{"formula": "Zr4IrGa", "sg": "P4/mcc", "case": "neutral Zr-on-Ir antisite, 24-atom cell, from the pure elements", "xc": "r2SCAN meta-GGA", "formation enthalpy [eV]": 3.22}
{"formula": "ScCu2Al", "sg": "Fm-3m, #225", "case": "neutral Al-on-Cu antisite (AlCu), supercell size: 32 atoms, reference: pure elements", "xc": "r2SCAN-L", "remark": "doubtful: it includes the strain energy of another functional's geometry", "formation enthalpy [eV]": 0.23}
{"formula": "Fe3Co2Pt3Ni4", "sg": "Pm, #6", "case": "neutral Fe-on-Co antisite (FeCo) (next to 4 Fe, 5 Ni and 3 Pt), supercell size: 24 atoms, reference: pure elements", "xc": "MACE-MPA-0 (machine-learned potential)", "formation enthalpy [eV]": -0.05}
{"formula": "ScInAl6N8", "sg": "P3m1", "case": "neutral N vacancy (site 6 of 8), 64-atom cell, from the pure elements", "xc": "SevenNet-l3i5 (machine-learned potential)", "formation enthalpy [eV]": 5.29}
{"formula": "Zr6Al2P", "sg": "P31m", "case": "neutral Al-on-P antisite, 54-atom cell, from the pure elements", "xc": "HSE06 hybrid DFT", "remark": "doubtful: it includes the strain energy of another functional's geometry", "formation enthalpy [eV]": 3.54}
{"formula": "GaB4P5", "sg": "Imm2, #44", "case": "neutral P-site vacancy (VP) (next to 2 B and 2 Ga), supercell size: 30 atoms, reference: pure elements", "xc": "HSE06 hybrid DFT", "remark": "doubtful: it includes the strain energy of another functional's geometry", "formation enthalpy [eV]": 2.33}
{"formula": "chalcopyrite ZnGeSb2", "case": "neutral Sb-site vacancy (VSb), supercell size: 32 atoms, reference: pure elements", "xc": "r2SCAN+SOC", "remark": "doubtful: it includes the strain energy of another functional's geometry", "formation enthalpy [eV]": 1.79}
{"formula": "Sr2AgGe2", "sg": "C2/m, #12", "case": "neutral Ag-site vacancy (VAg), supercell size: 30 atoms, reference: pure elements", "xc": "GGA-PBEsol", "formation enthalpy [eV]": 1.02}
{"formula": "Hf3ZrC2S2", "sg": "P3m1", "case": "neutral S-on-C antisite (next to 3 Hf and 3 Zr), 32-atom cell, from the pure elements", "xc": "r2SCAN-L", "remark": "doubtful: it includes the strain energy of another functional's geometry", "formation enthalpy [eV]": 0.90}
{"formula": "TiTa3Co7Cu", "sg": "P3m1, #156", "case": "neutral Co-site vacancy (VCo) (next to 6 Co), supercell size: 36 atoms, reference: pure elements", "xc": "PET-OMat-S (machine-learned potential)", "formation enthalpy [eV]": 2.04}
{"formula": "Yb4Os7Ge6", "sg": "Im-3m, #229", "case": "neutral interstitial B (B_i), supercell size: 34 atoms, reference: pure elements", "xc": "r2SCAN+SOC", "remark": "doubtful: it includes the strain energy of another functional's geometry", "formation enthalpy [eV]": 1.05}
{"formula": "NaBa2Ta3O9", "sg": "P-3m1", "case": "neutral Ta interstitial, 30-atom cell, from the pure elements", "xc": "GGA-PBEsol", "formation enthalpy [eV]": 6.39}
{"formula": "Y2RuNi3P4", "sg": "P-4m2, #115", "case": "neutral P-site vacancy (VP) (site 1 of 3), supercell size: 30 atoms, reference: pure elements", "xc": "GGA-PBEsol", "formation enthalpy [eV]": 1.12}
{"formula": "Nb11Mo", "sg": "C2/m, #12", "case": "neutral Nb-site vacancy (VNb) (site 4 of 5), 36-atom host supercell, Mo-rich regime", "xc": "r2SCAN meta-GGA", "formation enthalpy [eV]": 3.18}
{"formula": "ZrTiGe2O8", "sg": "Cm, #8", "case": "neutral O-site vacancy (VO) (site 2 of 8), supercell size: 36 atoms, reference: pure elements", "xc": "r2SCAN+D3(BJ)", "formation enthalpy [eV]": 3.38}
{"formula": "La4Pt3Au", "sg": "Pmm2, #25", "case": "neutral Au self-interstitial (Au_i), supercell size: 32 atoms, reference: pure elements", "xc": "GGA-PBEsol", "formation enthalpy [eV]": 1.02}